Computed values

Q: What does DFT-HSE06 give for a gallium vacancy near the interface of HfO₂ with the (0001) surface of GaN (1.6 Å into the GaN from interface 2 (N-face (0001̄) GaN against HfO₂), site bonded to 4 N) (remark: one site in one model; a metastable level; includes a wider rearrangement of the stack; not converged with the cell's size; this method missed its lab check)?
A: The trap energy ET − Ev in GaN band-edge reference, vertical transition -2 → -3 is 2.43 eV, the Franck-Condon shift in the final state of the -2 → -3 charge transition is 0.90 eV, the trap energy ET − Ev in GaN band-edge reference, vertical transition -3 → -2 is 1.00 eV, the Franck-Condon shift in the final state of the -3 → -2 charge transition is 0.54 eV and the ΔQ = (Σ mi ΔR_i²)^½ between charge states -2 and -3 is 2.9 amu^½ Å.

Task: estimate the DFT-r2SCAN result for an O atom (bonded to 4 In at 2.08 to 2.36 Å) in amorphous In₂O₃ (a-In₂O₃) (defect-free quenched configuration #5) (remark: such values missed their lab check; a learned potential made the glass).
Answer: oxygen-17 quadrupolar coupling C_Q -3.36 MHz and quadrupolar asymmetry parameter ηQ 0.30

Q: What does DFT-PBEsol give for random substitution of aluminum by silicon in cubic RhAl in No. 221 (concentration 24% on the aluminum sublattice, 11.8 per 100 sites overall) (remark: a cell changed shape, which a film might not allow)?
A: The RMS atomic displacement from lattice sites is 0.06 angstrom and the maximum principal strain across cells, referenced to the volume-matched perfect crystal, with an uncertainty of up to 2 percentage points is 5.0 %.

Q: What does r2SCAN on r2SCAN+rVV10 geometries give for a surface Ge atom (bonded to 3 Ge, and to F of the adsorbate; 0.1 Å below the adsorbate-free surface's top heavy atom) beside reacted F2 (split into HF (with H from the slab, with no bond to the surface) and F (on Ge)) on Ge(100)-(2×1), with one H on each dimer atom (coverage 0.78 per nm²) (remark: other products may be lower)?
A: The initial-state Bader charge of Ge (no core hole) is 0.57 e and the atoms-in-molecules (AIM) charge on Ge with the core vacancy present and its charge counted is 0.36 e.

Task: estimate the DFT-PBEsol result for polar orthorhombic (Pca21) ZrO2 with uncompensated vacancies on 1.56% of the O sites (clamped to the polar phase's (111) plane at +2% biaxial strain, in its own lowest orientation, Zr32O63 cell) (remark: not checked against measurements).
Answer: shortest pseudocubic lattice parameter 5.094 angstrom, pseudocubic lattice parameter bpc, with apc ≤ bpc ≤ cpc 5.095 angstrom and largest pseudocubic lattice parameter 5.299 angstrom

Task: estimate the r2SCAN+rVV10 result for antipolar orthorhombic Pbca Hf₀.₅Zr₀.₅O₂ with a magnesium cation fraction of 6.25% and a compensating oxygen-vacancy concentration of 3.12% of O sites (epitaxially strained to the (001) plane of the polar phase at 0% biaxial strain, in its own lowest-energy orientation, single Hf₁₅Zr₁₅Mg₂O₆₂ SQS) (remark: not checked against measurements).
Answer: shortest pseudocubic lattice parameter 5.045 angstrom, pseudocubic lattice parameter bpc, with apc ≤ bpc ≤ cpc 5.073 angstrom and largest pseudocubic lattice parameter 5.220 angstrom

Q: What does rev-vdW-DF2 give for an ordered monolayer of the alkyne C12H5F17 (R-C≡CH → RCC* + ½ H2, R = 1H,1H,2H,2H-perfluorodecyl) on bare (110) surface of RuAl (2.28 molecules/nm², 2 per cell) (remark: r2SCAN+rVV10's magnetism here may be an artefact)?
A: The number of tail bonds in the gauche conformation is 0 per cell, the mean number of adsorbate–substrate bonds is 4 per molecule, the mean d(C_mol–Ru_surf) is 2.07 angstrom and the mean d(C_mol–Al_surf) is 2.23 angstrom.

Task: estimate the DFT-r2SCAN result for interstitial O at the Frank partial of vacancy type in Si in Fd-3m (Burgers vector 1/3⟨111⟩, line along ⟨110⟩, fault plane (111), core structure: 5/7 ring, with every atom fourfold, one defect per 15.4 Å of line) (remark: this method missed its lab check).
Answer: binding energy to the dislocation in charge state 0 (positive = attractive) 1.42 eV

Task: estimate the DFT-HSE06 result for Fe replacing B (FeB) in c-BN (charge 0, spin 5/2, about Td symmetry, nucleus: N with 4 B at 1.54 to 1.57 Å, 3.98 Å from the atom with the most spin, mean of 12 alike).
Answer: ¹⁴N isotropic hyperfine coupling constant 0.80 MHz, ¹⁴N anisotropic hyperfine constant b (A∥ = a + 2b) 0.21 MHz, ¹⁴N nuclear quadrupole coupling constant -0.34 MHz, electric field gradient asymmetry parameter 0.10, net unpaired spin inside the atomic Voronoi polyhedron 0.011 electrons and PAW-sphere s spin population of the atom 0.001 electrons

Task: estimate the LAK with a full core hole on r2SCAN geometries result for an O atom (neighbours Ga at 1.88 Å (which has 4 O), Zn at 1.92 Å (3 O), In at 2.06 Å (4 O); 2.83 Å from the defect) at an O vacancy (charge +2; the missing O was bonded to 2 In and 1 Zn; nearest metals In at 2.2 Å, In at 2.3 Å, Zn at 2.5 Å, Zn at 2.9 Å and Ga at 3.5 Å) in amorphous In-Ga-Zn-O (In:Ga:Zn = 2:1:2) (remark: such values missed their lab check; a learned potential made the glass).
Answer: ΔE_onset (O K-edge XAS, relative to the same atom without the defect) 0.02 eV and O K-edge XAS spectral centroid relative to that of the same atom in the absence of the defect -0.08 eV

Q: What does r2SCAN+rVV10//rev-vdW-DF2 give for the reaction MoCl5* + SiCl3* → MoCl4* + SiCl4* on Mo/Si-terminated tetragonal MoSi2(110) (remark: this method puts whole depositions too far uphill)?
A: The reaction energy at infinite separation of the adsorbed species is -0.10 eV.

Q: What does r2SCAN+rVV10 give for the band of the bend of CH bonded to two C and Hf (mixed with the C-C stretch of CH bonded to two C and Hf; the 3rd highest in wavenumber of 6 such; 4 modes per cell) at the reacting site after the step O-H* + HfCp2Cl2 → O-Hf(C5H5)2Cl* + HCl on hydroxylated m-HfO₂(1̄11) with 2.3 terminal and 2.3 bridging OH groups per nm² (lateral cell size 1.3 nm²) (remark: the product may have lower forms)?
A: The contribution of the assigned motion to the band is 79 %.

Task: estimate the DD-r2SCAN result for Ge on La's site in hexagonal La2O3 in P-3m1 (net spin 0 μB at charge +1 and 1 μB at charge 0) (remark: one charge is never the lowest (negative U); such values missed their lab check).
Answer: E_abs for electron photoemission to the conduction band from q = 0 (vertical) 3.57 eV

Task: estimate the rev-vdW-DF2 result for an adlayer of atomic O on Al-terminated Ni2Al3(10-11) (1.21 nm² cell) (remark: not checked against measurements).
Answer: average formation energy per adsorbate at a coverage of 0.8 nm⁻², relative to gas-phase O₂ -4.61 eV, average formation energy per adsorbate at a coverage of 2.5 nm⁻², relative to gas-phase O₂ -4.63 eV and average formation energy per adsorbate at a coverage of 4.1 nm⁻², relative to gas-phase O₂ -4.56 eV

Task: estimate the r2SCAN+rVV10 result for the reaction O-WF5* + Me2NNH2 → O-WF4(NHNMe2)* + HF (co-reactant's ligand exchange; following O-H* + WF6 → O-WF5* + HF; the grafted W is bonded to one O of the surface) on low-cristobalite SiO₂(101) carrying 4.9 single (Q³) SiOH groups per 100 Å² (periodic cell with a 1.63 nm² cross section) (remark: not checked against measurements).
Answer: ΔE_ads of the pre-reaction complex (negative when bound) -1.14 eV, reaction energy from separated reactants to separated products -0.20 eV, pre-desorption reaction energy E_rxn (vs. separated reactants) -0.79 eV and desorption energy E_des of the gaseous product 0.60 eV

Q: What does LC-ωPBE-D3(BJ)/SMD//B3LYP-D4 give for Si(NH₂)(OH)₂-NHSiH₃ + HO₂⁻ (O-O intact) in aqueous solution, Si-N bond cleavage (silicon nitride cluster model) (microsolvated by 3 extra waters, 1 mol/L etchant, associative route) (remark: this method missed its lab check)?
A: The relative Gibbs energy of the post-reaction complex (25 °C, separated reactants as zero) is -18.1 kJ/mol.

Task: estimate the HSE06 (partly with r2SCAN force constants) + T-matrix and Boltzmann transport result for C replacing O (CO) in rutile GeO₂ in No. 136 (q = -1, S = 1/2, no electron-phonon scattering, orientational average) (remark: the same calculation in r2SCAN missed its lab check on dopants that give free carriers; the defect's scattering is probably a little low; leaves out scattering by the defect's spin or reorientation).
Answer: defect density threshold for 10% suppression of κph at T = 300 K 1.3e+20 cm^-3

Q: What does DFT-r2SCAN give for an O atom (bonded to 3 In and 2 Zn; 3.52 Å from the defect) at interstitial H (charge +1; as a hydroxyl; nearest metals Zn at 2.5 Å, Zn at 2.5 Å, Zn at 2.5 Å, In at 2.7 Å and In at 2.8 Å) in indium zinc oxide (amorphous, 1 In per 1 Zn) (remark: such values missed their lab check; a learned potential made the glass; includes a lasting rearrangement of the glass)?
A: The oxygen-17 quadrupolar coupling C_Q is 1.12 MHz and the quadrupolar asymmetry parameter ηQ is 0.53.

Q: What does DFT-HSE06 give for an O vacancy near the interface of SiO2 on Ge(001) (0.7 Å into the amorphous SiO2 from interface 2, at a site bonded to 1 Ge + 1 Si) (remark: one site in one model)?
A: The total spin magnetic moment (q = +2) is 0.00 Bohr magnetons and the min. Si-Ge distance across vacancy (charge state +2) is 4.36 angstrom.

Task: estimate the DFT-r2SCAN result for a C–Zr defect pair (CO–ZrAl) in α-Al₂O₃ (charge +1, atom: Zr with 5 O at 1.98 to 2.22 Å and 1 C at 2.16 Å, part of the defect).
Answer: ground-state partial charge on zirconium from Bader analysis 2.48 e

Task: estimate the r2SCAN+rVV10 on rev-vdW-DF2 geometries result for an ordered monolayer of the phosphonic acid C12H24F3O3P (R-PO(OH)2 → RPO3H* + ½ H2, R = 12,12,12-trifluorododecyl) on (111) face of bare platinum (remark: this kind of calculation missed its lab check; at one density or more, includes a rearrangement of the surface).
Answer: energetically most favorable coverage on a per-molecule basis (out of 3.75, 4.28 and 5) 5.00 molecules/nm²

Task: estimate the r2SCAN ΔSCF on r2SCAN+rVV10 geometries result for a C atom (bonded to H, C and 2 Co) of intact adsorbed dicobalt hexacarbonyl tert-butylacetylene on clean monoclinic ZrO₂(1̄11) slab (areal coverage of 0.75 per square nanometer) (remark: not checked against measurements; at best metastable, as a reacted form is lower).
Answer: initial-state part of the C 1s shift (relative to C bonded to H, C and 2 Co in gaseous CCTBA) -0.52 eV

Q: What does ωB97M-V//r2SCAN+rVV10 give for SiH2Cl2 adsorbed on bare GaSb(110) (coverage 0.63 per nm², reacted: split into SiH2Cl (on Sb) and Cl (on Ga), 1 Si-Cl bond opened) (remark: the same calculation in r2SCAN+rVV10 missed its lab check; other products may be lower)?
A: The adsorption energy of the reacted state relative to the gas-phase molecule (negative if exothermic) is -1.00 eV.

Task: estimate the r2SCAN-D4//ωB97X-D3(BJ) result for the gas-phase dissociative electron attachment e⁻ + YH(OiPr)2 → Y(OiPr)2 + H⁻ (remark: not checked against measurements).
Answer: thermodynamic threshold energy at 0 K 2.10 eV